Relaxed structures from a DFT study of these cases:
- MoO2Cl2 adsorbed on a full inhibitor layer of butanethiol (bound by BuSH → C4H9S* + ½ H2; 5.6 per nm²) on bare TiN(100)
- the reaction [C4H9S]* + MoO2Cl2 → Cl* + [C4H9S]MoO2Cl at a full inhibitor layer of butanethiol (bound by BuSH → C4H9S* + ½ H2; 5.6 per nm²) on bare TiN(100)
- MoO2Cl2 adsorbed on a full inhibitor layer of butanethiol (bound by BuSH → C4H9S* + ½ H2; 5.6 per nm²), less one molecule per cell, on bare TiN(100)
- the reaction [C4H9S]* + MoO2Cl2 → Cl* + [C4H9S]MoO2Cl at a full inhibitor layer of butanethiol (bound by BuSH → C4H9S* + ½ H2; 5.6 per nm²), less one molecule per cell, on bare TiN(100)

They can include metastable forms and reference structures, such as a clean host or a free molecule. Learned potentials proposed many of the starting structures, and made any amorphous part.

A slab (C32ClH72N80S8Ti80), relaxed in r2SCAN+rVV10 with the first 80 atoms held:
273
Lattice="13.3585 0 0 0 13.3585 0 0 0 30" pbc="T T F"
N 0 0 6
N 6.679 0 6
Ti 4.676 0.668 6
Ti 11.355 0.668 6
N 2.672 1.336 6
N 9.351 1.336 6
Ti 0.668 2.004 6
Ti 7.347 2.004 6
N 5.343 2.672 6
N 12.023 2.672 6
Ti 3.34 3.34 6
Ti 10.019 3.34 6
N 1.336 4.008 6
N 8.015 4.008 6
Ti 6.011 4.676 6
Ti 12.691 4.676 6
N 4.008 5.343 6
N 10.687 5.343 6
Ti 2.004 6.011 6
Ti 8.683 6.011 6
N 0 6.679 6
N 6.679 6.679 6
Ti 4.676 7.347 6
Ti 11.355 7.347 6
N 2.672 8.015 6
N 9.351 8.015 6
Ti 0.668 8.683 6
Ti 7.347 8.683 6
N 5.343 9.351 6
N 12.023 9.351 6
Ti 3.34 10.019 6
Ti 10.019 10.019 6
N 1.336 10.687 6
N 8.015 10.687 6
Ti 6.011 11.355 6
Ti 12.691 11.355 6
N 4.008 12.023 6
N 10.687 12.023 6
Ti 2.004 12.691 6
Ti 8.683 12.691 6
Ti 0 0 8.112
Ti 6.679 0 8.112
N 4.676 0.668 8.112
N 11.355 0.668 8.112
Ti 2.672 1.336 8.112
Ti 9.351 1.336 8.112
N 0.668 2.004 8.112
N 7.347 2.004 8.112
Ti 5.343 2.672 8.112
Ti 12.023 2.672 8.112
N 3.34 3.34 8.112
N 10.019 3.34 8.112
Ti 1.336 4.008 8.112
Ti 8.015 4.008 8.112
N 6.011 4.676 8.112
N 12.691 4.676 8.112
Ti 4.008 5.343 8.112
Ti 10.687 5.343 8.112
N 2.004 6.011 8.112
N 8.683 6.011 8.112
Ti 0 6.679 8.112
Ti 6.679 6.679 8.112
N 4.676 7.347 8.112
N 11.355 7.347 8.112
Ti 2.672 8.015 8.112
Ti 9.351 8.015 8.112
N 0.668 8.683 8.112
N 7.347 8.683 8.112
Ti 5.343 9.351 8.112
Ti 12.023 9.351 8.112
N 3.34 10.019 8.112
N 10.019 10.019 8.112
Ti 1.336 10.687 8.112
Ti 8.015 10.687 8.112
N 6.011 11.355 8.112
N 12.691 11.355 8.112
Ti 4.008 12.023 8.112
Ti 10.687 12.023 8.112
N 2.004 12.691 8.112
N 8.683 12.691 8.112
N 6.69 0.009 10.243
Ti 4.693 0.689 10.222
Ti 11.377 0.673 10.227
N 2.681 1.34 10.242
Ti 0.664 1.997 10.212
Ti 7.353 2.042 10.246
Ti 10.015 3.315 10.237
Ti 6.003 4.636 10.239
Ti 12.688 4.685 10.23
N 10.678 5.342 10.242
Ti 1.979 6.002 10.242
Ti 8.668 6.001 10.223
N 6.667 6.672 10.244
Ti 4.659 7.35 10.222
Ti 11.337 7.367 10.219
Ti 0.681 8.689 10.229
Ti 7.339 8.696 10.211
Ti 3.327 10.01 10.23
Ti 10.029 10.024 10.224
Ti 6.012 11.343 10.206
Ti 12.677 11.346 10.234
Ti 2.025 12.67 10.211
Ti 8.695 12.687 10.226
N 9.356 1.327 10.28
N 5.343 2.67 10.266
N 12.027 2.678 10.263
Ti 3.353 3.363 10.251
N 1.33 4.002 10.277
N 8.018 4.012 10.281
N 3.998 5.35 10.285
N 13.343 6.69 10.267
N 2.667 8.002 10.271
N 9.336 8.02 10.257
N 12.026 9.347 10.268
N 5.33 9.355 10.256
N 1.33 10.69 10.266
N 8.024 10.682 10.258
N 4.022 12.019 10.263
N 10.688 12.033 10.266
N 0.015 13.341 10.266
Ti 6.689 0.007 12.23
Ti 2.707 1.338 12.231
N 0.72 1.935 12.232
Ti 10.658 5.345 12.23
Ti 6.672 6.685 12.227
N 4.716 7.387 12.25
N 7.269 8.665 12.25
N 6.076 11.376 12.231
N 2.091 12.707 12.241
N 4.683 0.646 12.332
N 11.44 0.686 12.277
N 6 4.689 12.345
N 12.644 4.743 12.299
N 1.911 5.983 12.308
N 8.671 6.046 12.328
N 11.266 7.334 12.275
N 0.719 8.713 12.265
N 3.279 9.991 12.299
N 10.069 10.053 12.276
N 12.628 11.326 12.29
N 8.626 12.649 12.254
Ti 9.388 1.325 12.386
N 7.374 1.997 12.372
Ti 12.06 2.66 12.379
N 10.049 3.32 12.359
N 3.323 3.35 12.387
Ti 1.266 4.008 12.365
Ti 3.979 5.349 12.402
Ti 13.327 6.715 12.374
Ti 2.69 7.981 12.374
Ti 9.334 8.038 12.366
Ti 12.029 9.337 12.371
Ti 5.322 9.395 12.365
Ti 8.028 10.642 12.351
Ti 1.341 10.71 12.376
Ti 4.038 11.997 12.368
Ti 10.667 12.055 12.379
Ti 0.037 13.317 12.372
Ti 5.342 2.679 12.531
Ti 8.023 4.003 12.486
S 10.113 0.078 14.517
S 13.341 2.941 14.506
S 3.64 6.699 14.529
S 12.926 8.102 14.536
S 8.855 9.283 14.519
S 4.96 10.842 14.51
S 0.928 12.139 14.502
Cl 8.219 4.236 14.796
H 6.704 8.223 14.812
H 7.81 12.726 14.75
S 5.324 2.527 14.882
H 2.92 2.693 14.892
H 3.443 0.995 15.018
H 11.912 4.786 15.06
H 12.065 11.396 15.078
H 1.463 5.874 15.152
H 10.729 7.306 15.172
H 2.789 10.028 15.179
C 3.64 2.021 15.369
C 7.598 8.339 15.44
C 8.649 12.881 15.445
H 10.611 2.787 15.631
C 12.382 3.985 15.641
H 8.008 7.338 15.615
C 12.997 11.541 15.635
C 2.42 5.978 15.675
C 11.673 7.477 15.702
C 3.737 10.208 15.697
H 2.771 4.978 15.947
H 8.872 11.9 15.875
H 4.108 9.24 16.044
H 13.313 10.56 15.997
H 8.061 1.5 16.061
H 12.026 6.515 16.074
H 13.088 4.446 16.337
H 12.538 0.145 16.365
C 11.329 3.156 16.368
C 8.27 0.527 16.521
H 11.035 9.363 16.509
H 6.687 9.938 16.545
H 3.146 12.115 16.5
H 1.976 7.865 16.592
H 6.202 13.328 16.65
H 11.813 2.272 16.797
C 7.218 9.002 16.756
C 12.794 12.522 16.778
C 3.486 2.094 16.886
H 1.44 2.744 16.87
C 2.27 6.858 16.908
C 11.467 8.426 16.872
C 3.542 11.161 16.867
H 1.627 1.016 16.972
H 5.484 7.762 17.035
H 10.241 4.878 17.073
H 9.126 0.671 17.191
H 3.894 3.052 17.231
H 10.775 11.925 17.213
C 7.059 0.072 17.326
H 4.101 1.316 17.35
C 2.04 1.96 17.343
H 12.442 8.671 17.311
H 8.126 9.274 17.305
H 4.514 11.38 17.325
H 0.381 12.643 17.318
H 0.265 6.294 17.409
H 3.244 6.952 17.403
C 10.597 3.921 17.468
H 9.613 7.53 17.494
H 1.622 10.393 17.455
C 6.356 8.084 17.616
H 9.694 3.359 17.732
H 7.249 12.432 17.742
H 6.918 7.169 17.839
C 11.717 12.073 17.756
C 1.244 6.322 17.898
C 10.572 7.815 17.943
C 2.601 10.576 17.915
H 6.517 2.041 18.035
H 1.489 5.284 18.157
H 2.975 9.596 18.228
H 11.988 11.096 18.171
H 11.026 6.885 18.302
C 6.729 1.05 18.444
H 11.224 0.693 18.491
H 12.35 4.705 18.508
C 11.441 4.136 18.719
H 5.348 9.664 18.707
H 9.885 9.693 18.792
H 2.061 12.46 18.841
C 1.897 2.048 18.856
H 0.88 8.195 18.925
C 5.913 8.751 18.91
C 11.515 13.074 18.885
H 5.857 0.73 19.02
H 7.569 1.146 19.138
H 11.75 3.178 19.146
C 10.338 8.754 19.119
C 2.443 11.478 19.13
H 0.859 1.912 19.167
H 2.23 3.023 19.223
C 1.149 7.163 19.164
H 2.502 1.29 19.359
H 10.887 4.678 19.488
H 5.279 8.092 19.508
H 6.775 9.029 19.521
H 12.438 13.209 19.455
H 11.282 9.001 19.613
H 3.404 11.632 19.629
H 10.737 12.749 19.579
H 2.105 7.187 19.693
H 0.395 6.77 19.849
H 9.68 8.305 19.865
H 1.752 11.052 19.861
